Simulation summary

We ran DD-PBE0 on HSE06 geometries on the Ti_{Mg} defect in MgO (charge 0, spin 1, about C2h symmetry) and found that its total net spin on magnesium atoms is 0.06 electrons, its total net spin on oxygen atoms is 0.25 electrons and its total net spin on titanium atoms is 1.69 electrons.